First-principles data

When ScInAlN₃ in P3m1 is calculated with DFT-LDA (remark: doubtful), the hole mass (harmonic mean over directions) is 0.698 m_e.
In the lab, unstrained B (β-rhombohedral, R-3m) shows a hole mass of 1.8 m_e. We ran r²SCAN on α-B (ε_biax = -0.8% in the (10-10) plane) and found that its hole mass (harmonic mean over directions) is 0.262 m_e.